First-principles data

Q: What does r2SCAN+rVV10 give for a bilayer of ZrSSe (Se-Zr-S from the bottom) on ZrSSe (S-Zr-Se from the bottom) sliding from AbC AbC to AbC BcA stacking (stacking notation starts at the bottom, capitals mark anions) (remark: not checked against measurements)?
A: The lattice constant (fixed at the lone layer's) is 3.733 Å, the magnitude of the electrostatic potential step across a lone ZrSSe layer on this lattice is 0.072 V, the interlayer binding energy (in AbC AbC stacking) is 17.73 meV/Å², the sliding barrier (out of AbC AbC stacking) is 29.67 meV per unit cell, the sliding barrier per area (out of AbC AbC stacking) is 2.458 meV/Å² and the sliding barrier (out of AbC BcA stacking) is 4.24 meV per unit cell.

Task: estimate the DFT-LDA result for a parallel MgCl2-on-PtS2 heterobilayer sliding from the AbC AbC to the AbC BcA configuration (anion positions in capital letters, lowest plane first, strained to remove the lattice mismatch) (remark: not checked against measurements).
Answer: lattice constant 3.532 Å, change in the electrostatic potential step (vacuum above minus below) -109.9 mV, switchable 2D polarization (half the magnitude of the change in the vertical dipole per area) 0.487 pC/m, sliding barrier (out of AbC AbC stacking) 12.35 meV per unit cell, sliding barrier per area (out of AbC AbC stacking) 1.144 meV/Å² and sliding barrier (out of AbC BcA stacking) 11.94 meV per unit cell

Q: What does DFT-LDA give for 6-layer WS2 in AbA BcB AbA CaC AbA BcB stacking (stacking notation starts at the bottom, capitals mark anions) (remark: not checked against measurements)?
A: The lattice constant (fixed at the lone layer's) is 3.131 Å, the electrostatic potential step (vacuum above minus below) is -81.6 mV and the out-of-plane 2D polarization (positive upward) is -0.723 pC/m.

Task: estimate the DFT-LDA result for a bilayer of PtSSe (S-Pt-Se from the bottom) sliding from AbC AcB to AbC BaC stacking (stacking notation starts at the bottom, capitals mark anions) (remark: not checked against measurements).
Answer: lattice constant (fixed at the lone layer's) 3.596 Å, change in the electrostatic potential step (vacuum above minus below) -245.7 mV, switchable 2D polarization (half the magnitude of the change in the vertical dipole per area) 1.088 pC/m, sliding barrier (out of AbC BaC stacking) 41.66 meV per unit cell, sliding barrier per area (out of AbC BaC stacking) 3.719 meV/Å² and sliding barrier (out of AbC AcB stacking) 25.92 meV per unit cell

Task: estimate the DFT-LDA result for a parallel bilayer of CdI2-type ZnBr2 sliding from AbC AbC to AbC BcA stacking (stacking notation starts at the bottom, capitals mark anions) (remark: not checked against measurements).
Answer: lattice constant (fixed at the lone layer's) 3.654 Å, sliding barrier (out of AbC AbC stacking) 11.47 meV per unit cell, sliding barrier per area (out of AbC AbC stacking) 0.992 meV/Å², sliding barrier (out of AbC BcA stacking) 8.50 meV per unit cell and peak interlayer shear stress (out of AbC AbC stacking) 225 MPa

Q: What does optB86b-vdW give for a bilayer of WSSe (Se-W-S from the bottom) on WSSe (S-W-Se from the bottom) sliding from AbA BcB to AbA CaC stacking (biaxial strain of -4%, stacking sequence read from the bottom up, capital letters denote anions) (remark: not checked against measurements)?
A: The lattice constant (fixed at the lone layer's with this strain) is 3.102 Å, the change in the electrostatic potential step (vacuum above minus below) is 41.3 mV, the switchable 2D polarization (half the magnitude of the change in the vertical dipole per area) is 0.183 pC/m, the 2D elastic constant C11 of one layer is 188.8 N/m and the 2D elastic constant C12 of one layer is 34.9 N/m.

Task: estimate the GGA-PBEsol result for α-In2Se3-type In2SeTe2 QL, atomic order Se-In-Te-In-Te (bottom first) (relaxed from a polar start, tetrahedral metal below and octahedral metal above) (remark: not checked against measurements; another form is lower than the polar one).
Answer: lattice constant 4.198 Å

Q: What does optB86b-vdW give for an antiparallel bilayer of MgCl2 on HfS2 sliding from AbC AcB to AbC BaC stacking (sites lettered from the bottom, anions in capitals, strained to a common lattice) (remark: not checked against measurements)?
A: The lattice constant is 3.617 Å, the change in the electrostatic potential step (vacuum above minus below) is -15.9 mV, the switchable 2D polarization (half the magnitude of the change in the vertical dipole per area) is 0.070 pC/m and the peak interlayer shear stress (out of AbC AcB stacking) is 280 MPa.

Q: What does DFT-LDA give for an antiparallel bilayer of CdI2-type ZnBr2 on SnSe2 sliding from AbC AcB to AbC BaC stacking (anion positions in capital letters, lowest plane first, strained to remove the lattice mismatch) (remark: not checked against measurements)?
A: The lattice constant is 3.721 Å, the change in the electrostatic potential step (vacuum above minus below) is -32.3 mV, the switchable 2D polarization (half the magnitude of the change in the vertical dipole per area) is 0.143 pC/m, the sliding barrier (out of AbC AcB stacking) is 15.63 meV per unit cell, the sliding barrier per area (out of AbC AcB stacking) is 1.303 meV/Å² and the sliding barrier (out of AbC BaC stacking) is 11.81 meV per unit cell.

Q: What does GGA-PBEsol give for a CuInP2S6-type monolayer of CuAlP2S6 (relaxed from a polar start, dipole pointing up) (remark: not checked against measurements; another form is lower than the polar one)?
A: The lattice constant is 5.915 Å, the thickness between its outer atomic planes is 3.22 Å, the out-of-plane 2D polarization (positive upward) is 5.29 pC/m and the electrostatic potential step (vacuum above minus below) is 0.597 V.